First-principles data

Formula; Functional; Hirshfeld charge q(In) in the first product [e]; Si-Cl distance (new bond, second product) [angstrom]; Second-product Mayer bond order for the newly created Si–Cl bond; Hirshfeld partial charge q(Si) in the second product [e]
abstraction InCl3(g) + SiCl3(g) → InCl2(g) + SiCl4(g); ωB97X-D3(BJ); 0.52; 2.02; 1.25; 0.34